When tetragonal ordered Hf$_{0.5}$Ti$_{0.5}$N [P4/mmm] is calculated with r2SCAN, the resistivity at 300 K of a square wire 8 nm wide in r2SCAN is 24.9 μΩ cm. When trigonal Mg$_{6}$SnO$_{3}$ [P-3m1] is calculated with r2SCAN, the resistivity at 300 K of a square wire 8 nm wide in r2SCAN is 18.6 μΩ cm. When In3SnO6 [R3] is calculated with r2SCAN, the resistivity at 300 K of a square wire 8 nm wide in r2SCAN is 85.6 μΩ cm. When LiPtAl2 [Fm-3m] is calculated with r2SCAN, the resistivity at 300 K of a square wire 8 nm wide in r2SCAN is 17.5 μΩ cm. We ran r2SCAN on TbB2C [Pbam] and found that its resistivity at 300 K of a square wire 8 nm wide in r2SCAN is 41.1 μΩ cm. We ran r2SCAN on TbNi2Al3 [P6/mmm] and found that its resistivity at 300 K of a square wire 8 nm wide in r2SCAN is 18.7 μΩ cm. When tetragonal ErNiZnSi$_{2}$ [I-4m2] is calculated with r2SCAN, the resistivity at 300 K of a square wire 8 nm wide in r2SCAN is 36.4 μΩ cm. When trigonal Ti$_{4}$Ag$_{9}$C$_{3}$ [P-3m1] is calculated with r2SCAN, the resistivity at 300 K of a square wire 8 nm wide in r2SCAN is 16.4 μΩ cm, the phonon-limited resistivity at 77 K by Ziman's formula in r2SCAN is 1.36 μΩ cm, the Drude lifetime of the electrons at 300 K in r2SCAN is 23.9 fs, the rise of the phonon-limited resistivity with temperature at 300 K in r2SCAN is 0.399 % per K, the ratio of the highest to the lowest resistivity by direction is 3.99 and the phonon-limited resistivity at 300 K along the best direction is 6.87 μΩ cm. We ran r2SCAN on PrNiZnAl3 [P-6m2] and found that its resistivity at 300 K of a square wire 8 nm wide in r2SCAN is 51.9 μΩ cm. When Ni3In2Ga [P-6m2] is calculated with r2SCAN, the resistivity at 300 K of a square wire 8 nm wide in r2SCAN is 7.8 μΩ cm. When orthorhombic Ho$_{2}$BeAl$_{2}$B$_{7}$ [Amm2] is calculated with r2SCAN, the resistivity at 300 K of a square wire 8 nm wide in r2SCAN is 13.8 μΩ cm. We ran r2SCAN on PtHg2 [P4/mmm] and found that its resistivity at 300 K of a square wire 8 nm wide in r2SCAN is 22.3 μΩ cm.